Computed values

Calculations on ZnMe2 adsorbed on bare Si(100), with buckled dimers (p(2×2)) (coverage 0.85 per nm², reacted: split into ZnCH3 (on Si) and CH3 (on Si), 1 Zn-C bond opened) with RPBE-D3//r2SCAN+rVV10 (remark: the same calculation in r2SCAN+rVV10 missed its lab check) yield an adsorption energy with surface reaction, referenced to the gas-phase molecule (exothermic negative) of -2.44 eV.

Calculations on Hf(OiPr)4 adsorbed on amorphous SiO2 with 4.1 Si-CH3 per nm² (coverage 0.34 per nm², reacted: split into HfC9H21O3 (on O) and C3H7O (on Si), 1 Hf-O bond opened) with rev-vdW-DF2//r2SCAN+rVV10 (remark: not checked against measurements; one small patch, and a learned potential made the glass; counts from the monomer, though the vapour can be largely dimers; other products may be lower) yield an adsorption energy with surface reaction, referenced to the gas-phase molecule (exothermic negative) of -1.43 eV.

With ωB97M-V//r2SCAN+rVV10, we obtain for atomic N adsorbed on chlorinated monoclinic HfO2(-111), with 2.3 terminal Cl and 6.9 bridging Cl per nm² (coverage 0.76 per nm², reacted: NCl (with Cl from the surface, on Hf)) (remark: not checked against measurements; other products may be lower) an adsorption energy with surface reaction, referenced to the gas-phase molecule (exothermic negative) of -1.59 eV.

Calculations on F2 adsorbed on fluorinated β-Ga2O3(010), with 2.9 terminal F and 8.7 bridging F per nm² (coverage 0.73 per nm², reacted: split into F (on O) and F (on Ga), 1 F-F bond opened) with ωB97M-V//r2SCAN+rVV10 (remark: not checked against measurements; the surface is metastable, as it has a lower form; other products may be lower) yield an adsorption energy with surface reaction, referenced to the gas-phase molecule (exothermic negative) of -1.36 eV.

With r2SCAN+rVV10, we obtain for XeF2 on an initially clean (010) face of NiSi, orthorhombic Pnma cell, shortest axis b (coverage 0.89 per nm², reacted: split into Xe (on Ni) and 2 × F (on Si), 2 Xe-F bonds opened) (remark: not checked against measurements; the thin slab distorts; the surface is metastable, as it has a lower form) an adsorption energy with surface reaction, referenced to the gas-phase molecule (exothermic negative) of -8.28 eV.

With rev-vdW-DF2, we obtain for hexafluorobutadiene adsorbed on TiN(111), with a full layer of O in the places of the next N, and H on one O in three (coverage 1.08 per nm², reacted: split into C4HF5 (with H from the surface, unbound) and HF (with H from the surface, unbound), 1 C-F bond opened) (remark: not checked against measurements; an idealized termination; other products may be lower) an adsorption energy with surface reaction, referenced to the gas-phase molecule (exothermic negative) of -2.27 eV.

Calculations on BMe3 adsorbed on bare Ir(111) (coverage 0.98 per nm², reacted: split into BC2H6 (on Ir) and CH3 (on Ir), 1 B-C bond opened) with r2SCAN+rVV10 (remark: this method missed its lab check; other products may be lower) yield an adsorption energy with surface reaction, referenced to the gas-phase molecule (exothermic negative) of -0.97 eV.

Calculations on the HCl/β-Si3N4(0001) adsorption system with site densities of 6.0 per nm² for NH2 and 6.0 per nm² for NH (coverage 0.67 per nm², reacted: split into Cl (unbound) and H (on N), 1 Cl-H bond opened) with ωB97M-V//r2SCAN+rVV10 (remark: not checked against measurements; other products may be lower) yield an adsorption energy with surface reaction, referenced to the gas-phase molecule (exothermic negative) of -0.97 eV.

Calculations on adsorbed SiH4 on bare Ru(0001) (coverage 0.99 per nm², reacted: split into SiH (on Ru) and 3 × H (on Ru), 3 Si-H bonds opened) with RPBE (remark: the same calculation in r2SCAN+rVV10 missed its lab check) yield an adsorption energy with surface reaction, referenced to the gas-phase molecule (exothermic negative) of -2.65 eV.

Calculations on MoCl5 adsorbed on hydroxylated wurtzite ZnO(10-10), with 3.0 terminal OH, 3.0 bridging OH and 3.0 H2O per nm² (coverage 0.75 per nm², reacted: split into MoOCl4 (with O from the surface, unbound) and Cl (on Zn), 1 Mo-Cl bond opened) with r2SCAN+rVV10 (remark: not checked against measurements; other products may be lower) yield an adsorption energy with surface reaction, referenced to the gas-phase molecule (exothermic negative) of -3.31 eV.

Calculations on SiMe2Cl2 adsorbed on bare anatase TiO2(101) (coverage 0.86 per nm², reacted: split into SiC2H6Cl (on O and Ti) and Cl (on Ti), 1 Si-Cl bond opened) with rev-vdW-DF2//r2SCAN+rVV10 (remark: not checked against measurements; other products may be lower) yield an adsorption energy with surface reaction, referenced to the gas-phase molecule (exothermic negative) of -1.22 eV.

Calculations on NH2 adsorbed on Si0.5Ge0.5(100) with OH on the Si and H on the Ge of each dimer, on alternate sides of the row (coverage 0.82 per nm², reacted: NH3 (with H from the surface, unbound)) with rev-vdW-DF2//r2SCAN+rVV10 (remark: not checked against measurements; one random arrangement of the alloy; other products may be lower) yield an adsorption energy with surface reaction, referenced to the gas-phase molecule (exothermic negative) of -2.50 eV.